Calculated properties

Cu2TiF6 (P-31m) was studied in MS2, where its volume equals 11.7 Å³ per atom. Au3NbSe2STe (Cm) was studied in PET-OMat-S+D3(BJ) (machine-learned potential), where its formation energy equals -0.22 eV per atom. Sc2Se2Te (Immm) (external pressure of 4 GPa) was studied in LDA, where its computed smallest direct gap equals 0.989 eV. Zr3SSeTe4 (P3m1) was studied in r2SCAN+rVV10, where its elastic constant C33 equals 35.46 GPa, its elastic constant C44 equals 11.82 GPa and its Poisson's ratio (Hill average) equals 0.219. Within HSE06, WMoPt2 (Pmmm) is found to have a lowest optical phonon at the zone centre (negative if imaginary) of 98.24 cm⁻¹. GaAl2N3 (Imm2) (external pressure of 6 GPa) was studied in r2SCAN, where its lowest optical phonon at the zone centre (negative if imaginary) equals 224.9 cm⁻¹, its mean lattice thermal conductivity at 300 K equals 134.1 W/(m K) and its mean lattice thermal conductivity at 300 K with a single isotope of each element equals 141.8 W/(m K). Within PBEsol+D3(BJ), Ba2Mg2TeSe3 (Pm) is found to have a hole mass (harmonic mean over directions) of 0.310 m_e and an energy of mixing from BaMgTe2 and BaMgSe2 in the R3m structure of 7.862 meV/atom. Ca2Pt5AuAl4 (Cmmm) (+0.75% [001] uniaxial strain) was studied in WC, where its volume equals 18.0 Å³ per atom. BaSrZr2O6 (R3) was studied in MACE-MPA-0 (machine-learned potential), where its volume equals 16.2 Å³ per atom. Ca6S5Te (C2/m) was studied in r2SCAN (remark: doubtful), where its mean electron effective mass equals 0.42 electron masses. Within AM05, CaLa2AuAl3Ge2 (Amm2) is found to have a volume of 21.8 Å³ per atom. Ti2MnB2 (Cmmm) was studied in HSE06, where its formation energy equals -0.52 eV per atom. Within PBEsol, BaSrCaWO6 (I-4) is found to have a mean electronic relative permittivity of 4.498, a long-wavelength refractive index (mean over directions) of 2.121 and a birefringence (extraordinary less ordinary index) of 0.023. Al7N3Sb4 (R3) was studied in r2SCAN, where its density equals 4.548 g/cm³, its mean distance to the nearest neighbour equals 2.190 Å, its lattice constant a equals 9.873 Å, its lattice constant c equals 9.314 Å and its mean distance from the Al site to its first shell of neighbours equals 2.135 Å. Within rVV10, ZnGa2SnO6 (P-3m1) is found to have a shear modulus (Hill average) of 46.70 GPa, a Young's modulus (Hill average) of 119.0 GPa, an elastic constant C11 of 246.9 GPa, an elastic constant C12 of 101.8 GPa, an elastic constant C13 of 58.59 GPa and an elastic constant C44 of 38.13 GPa. Within r2SCAN-L, PbZnSSe (P63mc) (remark: doubtful: it includes the strain energy of another functional's geometry) is found to have a formation energy of -0.65 eV per atom. Cd2Mg3ZnS2Se4 (P1) was studied in r2SCAN+D4, where its hole mass (harmonic mean over directions) equals 0.463 m_e and its energy of mixing from CdZn2SSe2 and CdMg2SSe2 in the Imm2 structure equals 4.804 meV/atom. Be2CdZnSe4 (R3m) was studied in r2SCAN, where its formation energy equals -0.78 eV per atom. Within HSE06, Hf2Ti3Pt (R-3m) is found to have a bulk modulus of 145 GPa. Ti3MoIr2 (Cmmm) (+1% biaxial strain in the (001) plane, other dimensions held) was studied in OFR2, where its computed band gap equals 0.00 eV. YPd2Ga (Fm-3m) was studied in HISS (remark: without LO-TO splitting), where its highest zone-center phonon frequency equals 185 cm⁻¹. Within r2SCAN+SOC, SnPb5Si2 (Amm2) is found to have a formation energy of 0.28 eV per atom. CdZn2S2Se (C222) was studied in HISS, where its lowest optical phonon at the zone centre (negative if imaginary) equals 36.72 cm⁻¹. Within r2SCAN, Mg3Y2La (P4/mmm) is found to have an elastic constant C33 of 47.39 GPa, an elastic constant C44 of 36.07 GPa and a Poisson's ratio (Hill average) of 0.289. Within PET-MAD-S 1.6 (machine-learned potential), La3RhAl3Ge2 (P-62m) is found to have an elastic constant C44 of 63.63 GPa, a Poisson's ratio (Hill average) of 0.253, a longitudinal speed of sound in a polycrystal of 4.437 km/s, a transverse speed of sound in a polycrystal of 2.551 km/s and an elastic Debye temperature of 299.3 K. Within r2SCAN, MnTe5 (P2/m) is found to have a volume of 31.7 Å³ per atom. Within r2SCAN+D4, Zn4AsPN6 (Cm) is found to have a static dielectric constant of 10.4. In5Ga2P7 (R3m) was studied in PBEsol, where its lowest optical phonon at the zone centre (negative if imaginary) equals 31.99 cm⁻¹, its mean lattice thermal conductivity at 300 K equals 26.37 W/(m K), its lattice thermal conductivity across the c axis at 300 K equals 28.69 W/(m K), its lattice thermal conductivity along the c axis at 300 K equals 21.73 W/(m K) and its mean lattice thermal conductivity at 300 K with a single isotope of each element equals 26.64 W/(m K). Within SCAN+rVV10, CsRbI2 (P4/mmm) is found to have a volume of 44.5 Å³ per atom. PtPdSe4 (C2/m) (-0.75% biaxial strain parallel to (100)) was studied in r2SCAN+D3(BJ) (remark: without LO-TO splitting), where its highest zone-center phonon frequency equals 237 cm⁻¹. MgAl2Se4 (I-42m) was studied in PBEsol, where its bulk modulus equals 39 GPa. Pb3HgSn2S6 (C2/m) was studied in PBEsol, where its shear modulus (Hill average) equals 22.28 GPa, its Young's modulus (Hill average) equals 57.51 GPa, its Poisson's ratio (Hill average) equals 0.290, its longitudinal speed of sound in a polycrystal equals 3.273 km/s and its transverse speed of sound in a polycrystal equals 1.779 km/s.